the RPA on a reaction (on r2SCAN's orbitals) run on Ti3MoRh [Cmcm] finished: RPA-calculated energy liberated on incorporation of H2 = 1.50 eV per molecule